First-principles data

Compound & Case & Functional & Remark & Common logarithm of the forward reaction rate coefficient (per second, from the adsorbed state) at 250 °C \\
\hline
a-HfO$_{2}$ slab with 6.7 surface OH per nm² & reaction Ru(acac)3 → Ru(acac)2* + acac* (Ru(acac)3 = tris(acetylacetonato)ruthenium), in-plane cell area 2.39 nm², pressure of the gas 10 Pa & transition-state theory on optB88-vdW//r2SCAN+rVV10 & r2SCAN+rVV10 missed its lab check on sticking probabilities; a higher saddle may lie on the way; a lower path may exist; one patch of a glass that a learned potential made; the saddle covers only part of the step; with estimated vibrations & -5.1 \\